When ZnPtPuO6 in P-31c is calculated with r²SCAN shifted to the HSE06 gap, the refractive index for 589 nm light polarised normal to the c axis is 3.24 and the refractive index n$_c$ at 589 nm is 2.49.
We ran r²SCAN+rVV10 shifted to the HSE06 gap on C$_{12}$H$_{11}$N$_3$O in P2$_1$, #4 and found that its refractive index at 589 nm at 47° to the c axis is 1.63, its refractive index at 589 nm for light polarized along b is 2.09 and its real part of the refractive index at 589 nm with the electric field 21° off the a axis is 2.68.
We ran r²SCAN shifted to the HSE06 gap on O5 V2 in Fdd2, #43 and found that its refractive index along the a axis at 589 nm is 1.90, its refractive index at 589 nm for light polarized along b is 1.87 and its refractive index n$_c$ at 589 nm is 1.89. Experimentally, O5 V2 (Pmmn) has a refractive index of 2.42.
We ran r²SCAN shifted to the HSE06 gap on Cr1 O6 Pu1 Zn1 in P$\bar{3}$1c, #163 and found that its refractive index for 589 nm light polarised normal to the c axis is 2.99 and its refractive index n$_c$ at 589 nm is 2.24.
We ran r²SCAN shifted to the HSE06 gap on Zn$_3$(HPO$_4$)(SeO$_3$)$_2$·H$_2$O in P$\bar{1}$, #2 and found that its refractive index at 589 nm at 48° to the c axis is 1.74, its real part of the refractive index at 589 nm with the electric field 28° off the a axis is 1.75 and its n (λ = 589 nm, E at 28° to b) is 1.80.
When O6 Pd1 Sn1 Sr2 in P2$_1$/c, #14 is calculated with r²SCAN shifted to the HSE06 gap, the refractive index at 589 nm for light polarized along b is 2.80, the real part of the refractive index at 589 nm with the electric field 54° off the a axis is 2.81 and the refractive index at 589 nm at 19° to the c axis is 2.84.
When Br6 Ga1 K1 in P1, #1 is calculated with r²SCAN+rVV10 shifted to the HSE06 gap, the refractive index at 589 nm at 28° to the c axis is 1.75, the n (λ = 589 nm, E at 28° to b) is 1.79 and the real part of the refractive index at 589 nm with the electric field 43° off the a axis is 2.41.
We ran r²SCAN+rVV10 shifted to the HSE06 gap on Cs1 H4 I2 N1 in I4$_1$/amd, #141 and found that its refractive index for 589 nm light polarised normal to the c axis is 1.76 and its refractive index n$_c$ at 589 nm is 1.74.
When C22H12N2O2S in P-1 is calculated with r²SCAN+rVV10 shifted to the HSE06 gap, the real part of the refractive index at 589 nm with the electric field 18° off the a axis is 1.89, the n (λ = 589 nm, E at 25° to b) is 2.86 and the refractive index at 589 nm at 34° to the c axis is 3.73.
When BaPmAgTe3 in Cmcm is calculated with r²SCAN+rVV10 shifted to the HSE06 gap, the refractive index along the a axis at 589 nm is 3.26, the refractive index at 589 nm for light polarized along b is 3.23 and the refractive index n$_c$ at 589 nm is 3.26.
When NaYMgWO6 in P21 is calculated with r²SCAN shifted to the HSE06 gap, the n(589 nm) nearly ⊥ ab is 2.03, the real part of the refractive index at 589 nm with the electric field 6° off the a axis is 2.07 and the refractive index at 589 nm for light polarized along b is 2.08.
When Ag1 Cl5 K1 Zn1 in C2/c, #15 is calculated with r²SCAN+rVV10 shifted to the HSE06 gap, the refractive index n$_c$ at 589 nm is 0.14, the refractive index at 589 nm for light polarized along b is 1.84 and the RI (589 nm, ⊥ bc plane) is 2.23.
We ran r²SCAN shifted to the HSE06 gap on O6 Pd1 Sr2 Ti1 in I4/m, #87 and found that its refractive index for 589 nm light polarised normal to the c axis is 2.76 and its refractive index n$_c$ at 589 nm is 2.70.
We ran r²SCAN shifted to the HSE06 gap on Au1 In1 S2 in P6$_3$/mmc, #194 and found that its refractive index for 589 nm light polarised normal to the c axis is 2.63 and its refractive index n$_c$ at 589 nm is 2.99.
We ran r²SCAN shifted to the HSE06 gap on Li2 Pb3 S6 U1 in C2/m, #12 and found that its real part of the refractive index at 589 nm with the electric field 3° off the a axis is 2.72, its refractive index at 589 nm for light polarized along b is 2.75 and its n(589 nm) nearly ⊥ ab is 2.89.
When F1 K3 O4 Ru1 in I4/mcm, #140 is calculated with r²SCAN shifted to the HSE06 gap, the refractive index for 589 nm light polarised normal to the c axis is 1.83 and the refractive index n$_c$ at 589 nm is 1.90.
We ran r²SCAN+rVV10 shifted to the HSE06 gap on Be2 Cl8 K1 Sc1 in R$\bar{3}$, #148 and found that its refractive index for 589 nm light polarised normal to the c axis is 1.80 and its refractive index n$_c$ at 589 nm is 1.81.
When F2 O3 Te1 Zn2 in Pnma, #62 is calculated with r²SCAN shifted to the HSE06 gap, the refractive index along the a axis at 589 nm is 1.93, the refractive index at 589 nm for light polarized along b is 1.94 and the refractive index n$_c$ at 589 nm is 1.85.
When Cs1 Mg2 O10 P3 in Pbcn, #60 is calculated with r²SCAN shifted to the HSE06 gap, the refractive index along the a axis at 589 nm is 1.55, the refractive index at 589 nm for light polarized along b is 1.55 and the refractive index n$_c$ at 589 nm is 1.54.
When Br5 Co1 K3 in I4/mcm, #140 is calculated with r²SCAN+U+rVV10 shifted to the HSE06 gap, the refractive index for 589 nm light polarised normal to the c axis is 1.75 and the refractive index n$_c$ at 589 nm is 1.76.
When Li4Ca3Si2N6 in C2/m is calculated with r²SCAN shifted to the HSE06 gap, the n(589 nm) nearly ⊥ ab is 2.12, the real part of the refractive index at 589 nm with the electric field 9° off the a axis is 2.17 and the refractive index at 589 nm for light polarized along b is 2.19.
When Cl4 Li1 Tl1 in C2/m, #12 is calculated with r²SCAN+rVV10 shifted to the HSE06 gap, the real part of the refractive index at 589 nm with the electric field 55° off the a axis is 1.94, the refractive index at 589 nm for light polarized along b is 1.96 and the refractive index at 589 nm at 28° to the c axis is 2.09.
We ran r²SCAN+rVV10 shifted to the HSE06 gap on C2H4O6P2Sn2 in P21/c and found that its refractive index at 589 nm at 28° to the c axis is 1.86, its refractive index at 589 nm for light polarized along b is 1.89 and its real part of the refractive index at 589 nm with the electric field 38° off the a axis is 1.89.
When F4 Li2 Mn1 in P4$_3$22, #95 is calculated with r²SCAN+U shifted to the HSE06 gap, the refractive index for 589 nm light polarised normal to the c axis is 1.44 and the refractive index n$_c$ at 589 nm is 1.43.